## OH-terminated α-cristobalite SiO2(101) with 4.9 single Si-OH groups per nm², band of the symmetric Si-Cl stretch of Cl bonded to Si (mixed with the skeletal bend at Si bonded to C, two Cl and O; one mode per cell) at the reacting site after the step O-H* + Si(nPr)Cl3 → O-Si(nPr)Cl2* + HCl, lateral cell size 1.6 nm²
rev-vdW-DF2 results
remark: not checked against measurements; the product may have lower forms; less sure, as it couples to atoms that were held
infrared intensity (per cell, field normal to the surface): 7.2 km/mol